Al0.25Ga0.75N with Si3N4 films on its polar faces, N atom (bonded to 3 Si at 1.76 to 1.82 Å; 3.3 Å from the defect's centre; 1.5 Å into the amorphous Si3N4 from the interface at the N face (000-1) of Al0.25Ga0.75N) at an N vacancy (charge +1; 1.4 Å into the amorphous Si3N4 from the interface at the N face (000-1) of Al0.25Ga0.75N) in a stack
functional: HSE06 ΔSCF
remark: atoms' shifts narrowly missed their lab check; one small model of the interface; atoms move off their sites
N 1s CLS vs. the same atom with the defect absent: 0.13 eV

gas-phase dissociation Sc(MeCp)2⁺ → Sc(MeCp) + MeCp⁺
functional: ωB97M-V//ωB97X-D3(BJ)
remark: not checked against measurements; a ground state's spin is unsure
dissociation energy (T = 0 K): 7.50 eV